Simulation summary

formula, symmetry, case, functional, remark, "share of the ballistic conductance (layer 12 from the top, Al) [%]"
CuAl2, I4/mcm, "free-standing 0.75 nm thick (101) film, 12 atomic layers, both faces Al-terminated and cut 0.34 Å above the next Cu layer, with 4.3 N atoms/nm² adsorbed in an ordered layer on the top face, 300 K, current along [1-1-1], by projection on atomic spheres", DFT-r2SCAN, partly reconstructed from the ideal cut, 6.3